Crystal & Space group & System & Functional & Result \\
\hline
InGaO3 & R3c & +5.4% shear strain between [1-100] and [11-20] & PBEsol & mean distance to the nearest neighbour 1.972 Å; shortest distance from Ga to its first shell of neighbours 1.921 Å; longest distance from Ga to its first shell of neighbours 2.157 Å \\
WZrRuN$_3$ & P$\bar{6}$, hexagonal & lattice fixed to that of TaZrRuN$_3$ & PBEsol & mean distance to the nearest neighbour 2.113 Å; mean distance from the W site to its 6 nearest neighbours 2.115 Å \\